| Compound | Symmetry | System | Method | Result |
|---|---|---|---|---|
| trigonal Sr4S3 (strontium sulfide) | P-3m1 | - | r2SCAN | theoretical density 3.33 g/cm^3; energy above the convex hull of competing phases 70 meV/atom; cohesive energy Ec 4.33 eV per atom; total density of states (TDOS) at EF 0.30 per eV per atom |
| orthorhombic Cu2Zn3O4 (copper zinc oxide) | Pmc21 | - | r2SCAN | theoretical density 5.96 g/cm^3; energy above the convex hull of competing phases 106 meV/atom; cohesive energy Ec 3.78 eV per atom; total density of states (TDOS) at EF 0.01 per eV per atom |
| tetragonal Cu4WO5 (copper tungsten oxide) | P42/mcm | - | r2SCAN | theoretical density 6.70 g/cm^3; cohesive energy Ec 4.97 eV per atom; total density of states (TDOS) at EF 0.076 per eV per atom |
| Ti5Fe8Ge3 | Pm-3m | - | r2SCAN | theoretical density 7.79 g/cm^3; energy above the convex hull of competing phases 123 meV/atom; cohesive energy Ec 4.78 eV per atom |
| monoclinic CrAlScFeTe6 | P21/m | - | r2SCAN+rVV10 | theoretical density 5.19 g/cm^3; energy above the convex hull of competing phases 36 meV/atom; cohesive energy Ec 3.76 eV per atom |
| BaGa2Si4 | Cmc21 | no spin | r2SCAN | theoretical density 4.32 g/cm^3; cohesive energy Ec 4.05 eV per atom; total density of states (TDOS) at EF 0.056 per eV per atom |
| cubic Zr4C3 (zirconium carbide) | I4132 | - | r2SCAN | theoretical density 6.33 g/cm^3; energy above the convex hull of competing phases 1 meV/atom; cohesive energy Ec 7.45 eV per atom; total density of states (TDOS) at EF 0.30 per eV per atom |
| rhombohedral ScCoNi3As4 (scandium cobalt nickel arsenide) | R3m | - | r2SCAN+rVV10 | theoretical density 7.13 g/cm^3; energy above the convex hull of competing phases 87 meV/atom; cohesive energy Ec 4.52 eV per atom; total density of states (TDOS) at EF 0.55 per eV per atom |